Computed values

Q: What does optPBE-vdW give for cubic perovskite FeBaO3?
A: The mean density of states in a window of roughly ±0.2 eV centred on E_F is 0.250 states/eV per atom, the spin polarization near the Fermi level is -21.90 % and the maximum spin magnetic moment on a single atom is 2.847 Bohr magnetons.

Task: estimate the MGGAC result for Sc2FeC2 in C2/m.
Answer: mean density of states in a window of roughly ±0.2 eV centred on E_F 0.538 states/eV per atom, spin polarization near the Fermi level -12.81 % and maximum spin magnetic moment on a single atom 2.092 Bohr magnetons

Q: What does r2SCAN meta-GGA give for rhombohedral intermetallic Mg2PdCu3 in R-3m, No. 166?
A: The mean density of states in a window of roughly ±0.2 eV centred on E_F is 0.293 states/eV per atom.

Q: What does r²SCAN+SOC give for Fe6GaTl in P4/mmm?
A: The mean density of states in a window of roughly ±0.2 eV centred on E_F is 0.577 states/eV per atom, the maximum spin magnetic moment on a single atom is 2.742 Bohr magnetons and the max. abs. orbital moment on a single atom is 0.064 Bohr magnetons.

Task: estimate the DFT (PBEsol) result for tetragonal intermetallic V4Nb4Mo in I4/mmm, No. 139.
Answer: mean density of states in a window of roughly ±0.2 eV centred on E_F 1.383 states/eV per atom

Q: What does r2SCAN meta-GGA give for hexagonal calcium lithium germanide CaLiGe in P63/mmc, No. 194 (using the CaZnGe cell parameters)?
A: The mean density of states in a window of roughly ±0.2 eV centred on E_F is 0.829 states/eV per atom.

Task: estimate the DFT-LDA result for trigonal Sn2NbSSe5 in P3m1, No. 156 (pressurized to 6 GPa).
Answer: mean density of states in a window of roughly ±0.2 eV centred on E_F 0.254 states/eV per atom

Q: What does DFT (PBEsol) give for trigonal intermetallic Pt2In3 in P-3m1, No. 164 (under uniaxial strain of -1% in the [11-20] direction)?
A: The mean density of states in a window of roughly ±0.2 eV centred on E_F is 0.244 states/eV per atom and the uniaxial stress σ (positive in tension) is -0.933 GPa.

Task: estimate the PBEsol+SOC result for YLuBi2 in P4/mmm.
Answer: mean density of states in a window of roughly ±0.2 eV centred on E_F 0.166 states/eV per atom

Task: estimate the DFT (PBEsol) result for HfTaV2O6 in R3 (at 5 GPa).
Answer: mean density of states in a window of roughly ±0.2 eV centred on E_F 0.366 states/eV per atom, spin polarization near the Fermi level 78.68 % and maximum spin magnetic moment on a single atom 1.967 Bohr magnetons

Task: estimate the HSE06 hybrid DFT result for HfCrIr6 in P4/mmm.
Answer: mean density of states in a window of roughly ±0.2 eV centred on E_F 0.522 states/eV per atom, spin polarization near the Fermi level 10.14 % and maximum spin magnetic moment on a single atom 2.707 Bohr magnetons

Q: What does DFT (PBEsol) give for cubic intermetallic NbFe2 in Fd-3m, No. 227 (moments aligned ferromagnetically)?
A: The mean density of states in a window of roughly ±0.2 eV centred on E_F is 1.367 states/eV per atom, the spin polarization near the Fermi level is -2.87 % and the maximum spin magnetic moment on a single atom is 0.980 Bohr magnetons.

Task: estimate the HSE06 hybrid DFT result for Ni4TiSi3 in Cmm2.
Answer: mean density of states in a window of roughly ±0.2 eV centred on E_F 0.231 states/eV per atom

Q: What does DFT (PBEsol) give for hematite (ferric oxide)?
A: The mean density of states in a window of roughly ±0.2 eV centred on E_F is 0.791 states/eV per atom, the spin polarization near the Fermi level is -98.54 % and the maximum spin magnetic moment on a single atom is 0.939 Bohr magnetons.
Experiment gives it an ordered moment of 5 μB (α, corundum, for Fe).

Task: estimate the HSE06 hybrid DFT result for orthorhombic Ga5SeS4 in Immm, No. 71.
Answer: mean density of states in a window of roughly ±0.2 eV centred on E_F 0.341 states/eV per atom

Q: What does vdW-DF-C09 give for orthorhombic intermetallic SrPdNiGa5 in Imm2, No. 44?
A: The mean density of states in a window of roughly ±0.2 eV centred on E_F is 0.296 states/eV per atom.